Simulation summary

| Formula | Symmetry | System | Method | Remark | Result |
|---|---|---|---|---|---|
| amorphous InGaZnO4 | - | Zn atom (bonded to 4 O; 2.55 Å from the defect) at an O vacancy holding one H (charge -1; as H on metal; the missing O was bonded to 1 In, 1 Ga and 1 Zn; nearest metals In at 1.6 Å, Ga at 1.7 Å, Zn at 2.5 Å, Zn at 2.7 Å and Ga at 3.7 Å) | LAK on r2SCAN geometries | such values missed their lab check; a learned potential made the glass; metals trap two of the electrons, and in HSE06 such forms are almost never as stable as charge +1 | zinc-67 quadrupolar coupling C_Q 35.1 MHz |
| first transition state in the aqueous oxidation of the Si-H bond of Si(SiH3)(OH)2-H (a cluster model of silicon) by HO2⁻ | - | 3 further explicit waters, etchant at 1 mol/L, multistep oxidation; at this point: Si-O forms | B3LYP-D4/C-PCM | - | interatomic distance r(Si-H) for the bond to the departing group 1.508 Å; imaginary frequency (absolute value) 88 cm^-1; Si···O distance for the bond being formed 2.247 Å; angle between the forming bond and the leaving-group bond 177 deg |
| β-Si3N4 | P63/m | interstitial Au, charge 0, spin 1/2, about C3h symmetry, nucleus: Si with 4 N at 1.73 Å, 6.06 Å from the atom with the most spin, mean of 6 alike | HSE | the isotropic part lacks core polarization | isotropic part of the ²⁹Si hyperfine tensor -0.98 MHz; anisotropic HF interaction constant b for ²⁹Si (defined by A∥ = a + 2b) -0.05 MHz |
| cyclo-CH(SiH)CHCHCHCH adsorbed on the Ni/Si-terminated NiSi(111) surface | - | - | rev-vdW-DF2 | - | largest C-C bond length inside the adsorbate 1.55 Å |
| MgO | Fm-3m | Li migration by the interstitial mechanism, path: the lowest for long-range travel, charge +1 | r²SCAN | not checked against measurements | ΔP_min, lowest principal value of the transition-state elastic dipole tensor less the orientational average of the ground-state one (P > 0 for expansion) -7.1 eV; intermediate principal value of the saddle-point elastic dipole tensor relative to the orientation-averaged ground state (positive = expansive) 6.8 eV; max. principal value of the migration dipole tensor, transition state minus orientational average of the ground state (> 0 for expansion) 11.8 eV |
| hydroxylated monoclinic HfO2(-111), with 2.3 terminal OH and 2.3 bridging OH per nm² | - | C atom (in C5H7O2; bonded to O and 2 C; one of 2 alike) of reacted acetylacetone (enol) (split into C5H7O2 (on Hf) and H (on O)), coverage 0.76 per nm² | r2SCAN ΔSCF on r2SCAN+rVV10 geometries | not checked against measurements; other products may be lower; less sure, as electrons probably drifted into a level that the hole pulls down | ΔBE(C 1s) vs. C bound to O and 2 C in Hacac(g), with bonds of 1.31, 1.38 and 1.49 Å to heavy atoms -0.62 eV; final-state (screening) part of the C 1s shift (relative to C bonded to O and 2 C in gaseous Hacac, 1.31, 1.38 and 1.49 Å from its heavy neighbours) -1.35 eV |
| gas-phase reaction Y(NiPr2)3 → Y(NiPr2)2 + NiPr2 | - | - | a collision-limit estimate on ωB97M(2)//PBE0-D3(BJ) | not checked against measurements | log10 of the upper-bound first-order rate constant (s⁻¹) in the high-pressure limit at 200 °C -20.2; log10 of the upper-bound first-order rate constant (s⁻¹) in the high-pressure limit at 300 °C -13.0; log10 of the upper-bound first-order rate constant (s⁻¹) in the high-pressure limit at 400 °C -7.9 |
| gaseous VF | - | name: vanadium monofluoride | ωB97M-V//ωB97X-D3(BJ) | - | V 4s contribution to the hole orbital after ionisation without geometry relaxation 73 %; V 3d contribution to the hole orbital after ionisation without geometry relaxation 22 %; ionized-orbital character not attributable to occupied free-atom shells (vertical ionization) 5 %; hole-orbital RMS radius (vertical ionisation) 1.7 Å |